Simulation summary

Cs2MgFeH6 (space group P-3m1, No. 164) | SG4 | shear modulus (VRH average): 12.76 GPa | VRH Young's modulus: 31.84 GPa | elastic stiffness constant C11: 34.24 GPa | elastic stiffness constant C12: 14.09 GPa | elastic stiffness constant C13: -0.70 GPa | elastic stiffness constant C33: 108.7 GPa
ZnCdHgO3 (space group C2/m) | PBEsol | shear modulus (VRH average): 17.67 GPa | VRH Young's modulus: 48.92 GPa | maximum phonon frequency at Γ (simulation cell): 630.5 cm⁻¹ | VRH Poisson's ratio: 0.385 | polycrystalline P-wave velocity: 3.246 km/s | aggregate shear-wave velocity VS: 1.405 km/s
Sr2ScAgTe4 (space group P2/m, No. 10) | HSE06 | shear modulus (VRH average): 20.24 GPa | VRH Young's modulus: 52.52 GPa | VRH Poisson's ratio: 0.297 | polycrystalline P-wave velocity: 3.575 km/s | aggregate shear-wave velocity VS: 1.920 km/s | Debye characteristic temperature from elastic data: 201.7 K
CdMn2Br6 (space group P-31m, No. 162) | rVV10 | shear modulus (VRH average): 10.61 GPa | VRH Young's modulus: 27.70 GPa | elastic stiffness constant C11: 54.04 GPa | elastic stiffness constant C12: 21.33 GPa | elastic stiffness constant C13: 12.38 GPa | elastic stiffness constant C33: 28.33 GPa
Hf2Zr4GaSb2 (space group Amm2, No. 38) | PET-MAD-S 1.6 (machine-learned potential) | shear modulus (VRH average): 50.04 GPa | VRH Young's modulus: 129.7 GPa | maximum phonon frequency at Γ (simulation cell): 256.0 cm⁻¹ | excess enthalpy over a mechanical mixture of P-62m Hf6GaSb2 and P-62m Zr6GaSb2: -31.27 meV atom⁻¹ | VRH Poisson's ratio: 0.296 | polycrystalline P-wave velocity: 4.449 km/s
Co3Ni2AgAl15 (space group Cm, No. 8) | EAM (force field) (remark: doubtful: it relaxed to a cell whose proportions differ from the given one's by over 8%) | shear modulus (VRH average): 38.03 GPa | VRH Young's modulus: 100.5 GPa | maximum phonon frequency at Γ (simulation cell): 302.4 cm⁻¹ | excess enthalpy over a mechanical mixture of R3m CoNiAl5 and R3m CoAgAl5: 4.266 meV atom⁻¹ | VRH Poisson's ratio: 0.322 | polycrystalline P-wave velocity: 5.897 km/s
CuSi2P3 (space group Cm) | SOGGA | shear modulus (VRH average): 54.16 GPa | VRH Young's modulus: 139.2 GPa | VRH Poisson's ratio: 0.285 | polycrystalline P-wave velocity: 7.329 km/s | aggregate shear-wave velocity VS: 4.016 km/s | Debye characteristic temperature from elastic data: 513.2 K
ordered Cs0.5Rb0.5PbBi (space group Imm2, No. 44) | PET-OMAD-S (machine-learned potential) | shear modulus (VRH average): 7.38 GPa | VRH Young's modulus: 17.45 GPa | VRH Poisson's ratio: 0.182 | polycrystalline P-wave velocity: 1.588 km/s | aggregate shear-wave velocity VS: 0.990 km/s | Debye characteristic temperature from elastic data: 96.10 K
V2RhGa (space group I4/mmm, No. 139) | PET-OMat-S (machine-learned potential) | shear modulus (VRH average): 75.09 GPa | VRH Young's modulus: 197.6 GPa | elastic stiffness constant C11: 277.2 GPa | elastic stiffness constant C12: 117.1 GPa | elastic stiffness constant C13: 144.1 GPa | elastic stiffness constant C33: 246.3 GPa
YFeAl4 (space group Pmma, No. 51) | PET-OMat-S (machine-learned potential) | shear modulus (VRH average): 63.46 GPa | VRH Young's modulus: 155.0 GPa | VRH Poisson's ratio: 0.221 | polycrystalline P-wave velocity: 6.610 km/s | aggregate shear-wave velocity VS: 3.954 km/s | Debye characteristic temperature from elastic data: 504.4 K
WTa2Ru5 (space group Fmm2, No. 42) | PET-OMat-S (machine-learned potential) | shear modulus (VRH average): 83.11 GPa | VRH Young's modulus: 225.4 GPa | maximum phonon frequency at Γ (simulation cell): 243.1 cm⁻¹ | VRH Poisson's ratio: 0.356 | polycrystalline P-wave velocity: 5.089 km/s | aggregate shear-wave velocity VS: 2.407 km/s
Hf3ZrPt4Al2Bi2 (space group C2) | PET-MAD-S 1.6 (machine-learned potential) | shear modulus (VRH average): 47.98 GPa | VRH Young's modulus: 128.1 GPa | maximum phonon frequency at Γ (simulation cell): 311.7 cm⁻¹ | excess enthalpy over a mechanical mixture of I-42d Zr2Pt2AlBi and I-42d Hf2Pt2AlBi: 1.590 meV atom⁻¹ | VRH Poisson's ratio: 0.335 | polycrystalline P-wave velocity: 3.971 km/s
Ca2Sr6NiPd (space group Amm2, No. 38) | MACE-MPA-0 (machine-learned potential) | shear modulus (VRH average): 10.44 GPa | VRH Young's modulus: 25.99 GPa | maximum phonon frequency at Γ (simulation cell): 161.1 cm⁻¹ | excess enthalpy over a mechanical mixture of I4mm CaSr3Pd and I4mm CaSr3Ni: 0.793 meV atom⁻¹ | VRH Poisson's ratio: 0.245 | polycrystalline P-wave velocity: 3.235 km/s
Pd4Au7 (space group P-1, No. 2) | SevenNet-l3i5 (machine-learned potential) | shear modulus (VRH average): 30.08 GPa | VRH Young's modulus: 84.37 GPa | VRH Poisson's ratio: 0.402 | polycrystalline P-wave velocity: 3.398 km/s | aggregate shear-wave velocity VS: 1.373 km/s | Debye characteristic temperature from elastic data: 179.8 K
ordered ZrRhSb0.5As0.5 (space group P-4m2, No. 115) | GAM | shear modulus (VRH average): 57.57 GPa | VRH Young's modulus: 149.9 GPa | excess enthalpy over a mechanical mixture of F-43m ZrRhSb and F-43m ZrRhAs: 18.42 meV atom⁻¹ | VRH Poisson's ratio: 0.301 | polycrystalline P-wave velocity: 5.017 km/s | aggregate shear-wave velocity VS: 2.675 km/s
Ni12AlAs3 (space group P4/mmm, No. 123) | MACE-MPA-0 (machine-learned potential) | shear modulus (VRH average): 68.07 GPa | VRH Young's modulus: 181.5 GPa | elastic stiffness constant C11: 248.9 GPa | elastic stiffness constant C12: 146.7 GPa | elastic stiffness constant C13: 146.1 GPa | elastic stiffness constant C33: 253.2 GPa
Cd2MgZn3O6 (space group Cm, No. 8) | MACE-MPA-0 (machine-learned potential) | shear modulus (VRH average): 30.76 GPa | VRH Young's modulus: 84.22 GPa | maximum phonon frequency at Γ (simulation cell): 540.5 cm⁻¹ | excess enthalpy over a mechanical mixture of P21 CdZn2O3 and P21 CdMg2O3: -2.219 meV atom⁻¹ | VRH Poisson's ratio: 0.369 | polycrystalline P-wave velocity: 5.202 km/s
Hg2Zn3S4Se (space group I-4m2) | Stillinger-Weber (force field) | shear modulus (VRH average): 26.52 GPa | VRH Young's modulus: 71.45 GPa | elastic stiffness constant C11: 119.5 GPa | elastic stiffness constant C12: 51.01 GPa | elastic stiffness constant C13: 62.93 GPa | elastic stiffness constant C33: 107.7 GPa
Ti3W2Zn (space group P4/mmm) | PET-OMat-S (machine-learned potential) | shear modulus (VRH average): 33.64 GPa | VRH Young's modulus: 93.41 GPa | elastic stiffness constant C11: 179.1 GPa | elastic stiffness constant C12: 138.1 GPa | elastic stiffness constant C13: 116.6 GPa | elastic stiffness constant C33: 160.9 GPa
Cs3AuO (space group P63/mmc, No. 194) | r²SCAN | shear modulus (VRH average): 3.33 GPa | VRH Young's modulus: 9.09 GPa | elastic stiffness constant C11: 21.92 GPa | elastic stiffness constant C12: 7.19 GPa | elastic stiffness constant C13: 3.47 GPa | elastic stiffness constant C33: 28.04 GPa
inverse perovskite Ba3PbO (space group Pm-3m) | PBEsol | shear modulus (VRH average): 26.70 GPa | VRH Young's modulus: 65.31 GPa | elastic stiffness constant C11: 73.04 GPa | elastic stiffness constant C12: 22.50 GPa | elastic stiffness constant C44: 27.69 GPa | VRH Poisson's ratio: 0.223
K6H4ClF (space group C2/m) | HISS | shear modulus (VRH average): 11.27 GPa | VRH Young's modulus: 27.58 GPa | maximum phonon frequency at Γ (simulation cell): 785.6 cm⁻¹ | excess enthalpy over a mechanical mixture of P-3m1 K3H2F and P-3m1 K3H2Cl: 14.00 meV atom⁻¹ | VRH Poisson's ratio: 0.224 | polycrystalline P-wave velocity: 4.284 km/s
GaPOS3 (space group P1, No. 1) | MACE-MPA-0 (machine-learned potential) | shear modulus (VRH average): 13.68 GPa | VRH Young's modulus: 33.46 GPa | VRH Poisson's ratio: 0.223
Cd3Al2GaBi3Te3 (space group Cm, No. 8) | r²SCAN | shear modulus (VRH average): 19.47 GPa | VRH Young's modulus: 50.50 GPa | excess enthalpy over a mechanical mixture of R3m CdAlBiTe and R3m CdGaBiTe: 1.524 meV atom⁻¹ | VRH Poisson's ratio: 0.297 | polycrystalline P-wave velocity: 3.336 km/s | aggregate shear-wave velocity VS: 1.793 km/s